Computed values

transition-state theory on HSE06-D3(BJ)//r2SCAN+rVV10 gives the reaction Mo(C6H6)(C6H6·H)* + H2 → Mo(C6H6·H)(H2)* + C6H6 (with the co-reactant's H-H bond parted) on methylated amorphous SiO2 (a model of SiOCH), with 2.8 Si-CH3 and 1.4 OH per nm², carrying the product of O-H* + Mo(C6H6)2 → O-Mo(C6H6)(C6H6·H)* (A = 1.45 nm², P = 10 Pa) (remark: not checked against measurements; a lower path may exist; one patch of a glass that a learned potential made; the adsorbed product is no minimum; the slab may have a lower form) a log10 of the net turnover frequency in s⁻¹ at 150 °C, neglecting competing reactions of -6.2, a log10 of the net turnover frequency in s⁻¹ at 250 °C, neglecting competing reactions of -4.3, a log10 of the net turnover frequency in s⁻¹ at 350 °C, neglecting competing reactions of -3.0 and a log10 of the net turnover frequency in s⁻¹ at 450 °C, neglecting competing reactions of -2.1.
transition-state theory on ωB97M-V//r2SCAN+rVV10 gives the reaction [C6H5FN]* + HfCl4 → Cl* + [C6H5FN]HfCl3 at a full inhibitor layer of FC6H4NH2 (bound by FC6H4NH2 + OH* → C6H5NF* + H2O; 3.3 per nm²), less one molecule per cell, on a-HfO2 slab with 6.7 surface OH per nm² (A = 1.19 nm², P = 10 Pa) (remark: not checked against measurements; from a constrained structure, not a true saddle; in the adsorbed product the ligand only bridges to the surface; one patch of a glass that a learned potential made; with estimated vibrations) a log10 of the net turnover frequency in s⁻¹ at 150 °C, neglecting competing reactions of -15.5, a log10 of the net turnover frequency in s⁻¹ at 250 °C, neglecting competing reactions of -8.8 and a log10 of the net turnover frequency in s⁻¹ at 350 °C, neglecting competing reactions of -4.2.
transition-state theory on r2SCAN+rVV10 gives the reaction [C6H5N]H* + Ta(NMe2)5 → [C6H5N]Ta(NMe2)4* + HNMe2 (Ta(NMe2)5 = pentakis(dimethylamido)tantalum) at a full inhibitor layer of aniline (bound by aniline → C6H6N* + ½ H2; 2.7 per nm²) on clean W(110) surface (A = 1.48 nm², P = 10 Pa) (remark: not checked against measurements; with estimated vibrations) a log10 of the net turnover frequency in s⁻¹ at 150 °C, neglecting competing reactions of -16.2, a log10 of the net turnover frequency in s⁻¹ at 250 °C, neglecting competing reactions of -14.3 and a log10 of the net turnover frequency in s⁻¹ at 350 °C, neglecting competing reactions of -13.0.
transition-state theory on r2SCAN+rVV10 gives the reaction SiH2(NEt2)2 → C8H21N2Si* + H* (by C-H scission; SiH2(NEt2)2 = bis(diethylamino)silane) at a full inhibitor layer of butanethiol (bound by BuSH → C4H9S* + ½ H2; 5.7 per nm²) on clean Ru(0001) surface (A = 1.57 nm², P = 10 Pa) (remark: not checked against measurements; a higher saddle may lie on the way; an unconfirmed saddle; assumes that the H is carried off; the inhibitors move aside, over an unknown barrier; with estimated vibrations) a log10 of the net turnover frequency in s⁻¹ at 150 °C, neglecting competing reactions of -29.2, a log10 of the net turnover frequency in s⁻¹ at 250 °C, neglecting competing reactions of -24.3 and a log10 of the net turnover frequency in s⁻¹ at 350 °C, neglecting competing reactions of -21.0.
transition-state theory on rev-vdW-DF2//r2SCAN+rVV10 gives the reaction MoO2Cl2 → MoO2Cl* + Cl* at a full inhibitor layer of (dimethylamino)trimethylsilane (bound by SiMe3(NMe2) → SiC5H14N* + ½ H2; 1.9 per nm²), less one molecule per cell, on bare Cu(110) (1.08 nm² cell, gas at 10 Pa) (remark: not checked against measurements; an upper limit; with estimated vibrations) a log10 of the net turnover frequency in s⁻¹ at 250 °C, neglecting competing reactions of 4.2, a log10 of the net turnover frequency in s⁻¹ at 400 °C, neglecting competing reactions of 3.5 and a log10 of the net turnover frequency in s⁻¹ at 550 °C, neglecting competing reactions of 0.5.
transition-state theory on optB88-vdW//r2SCAN+rVV10 predicts that the reaction MoO2Cl2 → MoO2Cl* + Cl* at a full inhibitor layer of benzaldehyde (bound by benzaldehyde → benzaldehyde*; 2.2 per nm²) on bare TiN(100) slab (A = 1.78 nm², P = 10 Pa) (remark: not checked against measurements; from a constrained structure, not a true saddle; its electronic state is in doubt; other bonds change too; the inhibitors move aside, over an unknown barrier; with estimated vibrations) has a log10 of the net turnover frequency in s⁻¹ at 250 °C, neglecting competing reactions of 4.2, a log10 of the net turnover frequency in s⁻¹ at 400 °C, neglecting competing reactions of 4.2 and a log10 of the net turnover frequency in s⁻¹ at 550 °C, neglecting competing reactions of 4.1.
transition-state theory on rev-vdW-DF2//r2SCAN+rVV10 gives the reaction O-H* + RuCpEt(CO)2 → O-Ru(C5H5)(CO)2* + C2H6 (RuCpEt(CO)2 = dicarbonyl(cyclopentadienyl)(ethyl)ruthenium) on wurtzite CoO(0001) with 5.7 bridging OH per nm² (a model of cobalt's native oxide) (1.40 nm² cell, gas at 10 Pa) (remark: this method missed its lab check on sticking probabilities; this method nearly closes the oxide's gap; with estimated vibrations) a log10 of the net turnover frequency in s⁻¹ at 150 °C, neglecting competing reactions of -15.0, a log10 of the net turnover frequency in s⁻¹ at 250 °C, neglecting competing reactions of -12.5, a log10 of the net turnover frequency in s⁻¹ at 350 °C, neglecting competing reactions of -10.8 and a log10 of the net turnover frequency in s⁻¹ at 450 °C, neglecting competing reactions of -9.6.